Simulation summary

- tetragonal TmAu2 (I4/mmm): r²SCAN ρλ along the worst axis 16.5 ×10⁻¹⁶ Ω m²
- tetragonal Na5Gd4Si4O16F (I-4): r²SCAN Néel temperature T_N 0.67 K, mean-field transition temperature T_MF 2.5 K, paramagnetic Curie temperature θ_p -1.8 K, width of the magnon spectrum 0.21 meV, fastest spin-wave speed 0.045 km s⁻¹, min. magnon speed 0.02 km s⁻¹
- monoclinic Ta8NbMo2 (C2/m): r²SCAN minimum Ta–Mo interatomic distance 2.73 Å, minimum Ta–Nb interatomic distance 2.76 Å
- tetragonal BaCaGe (P4/nmm): r²SCAN shear modulus of elasticity 17.2 GPa, Young's modulus 43.7 GPa, Poisson ratio 0.27, crystal density 4.06 g/cc, hydrostatic bulk modulus 31.3 GPa, universal anisotropy index (5G_V/G_R + K_V/K_R − 6) 0.66
- tetragonal YSc2In3 (P4/mmm): r²SCAN elastic constant C11 73.2 GPa, elastic constant C12 68.9 GPa, elastic constant C13 62.5 GPa, elastic constant C33 76.4 GPa, elastic constant C44 58.7 GPa, elastic constant C66 53.6 GPa
- Ta2Se3 (P21/m): r²SCAN average Ta Bader charge 1.39 e, average Se Bader charge -0.92 e
- orthorhombic Pd2HfSn (Pmmn): r²SCAN bulk modulus K 160 GPa
- rhombohedral Ca2Ni3Cu (R-3m): r²SCAN principal component of the electric field gradient at the calcium site -0.14 ×10²¹ V/m², EFG asymmetry parameter η at the Ca site 0.00, magnitude of C_Q(Ca) 0.137 MHz, highest Ca NQR frequency 0.029 MHz, principal component of the electric field gradient at the nickel site -2.67 ×10²¹ V/m², EFG asymmetry parameter η at the Ni site 0.19